DFT results

According to r²SCAN, Fe3GaGe2 (space group P6/mmm) has a largest atom-resolved magnetic moment of 2.24 μ_B, a μ_0M_s of 0.00 T, a Fermi-level spin polarization magnitude of 0.00 % and an energetic preference for ferromagnetism over the lowest-lying alternative ordering of -39 meV per magnetic atom.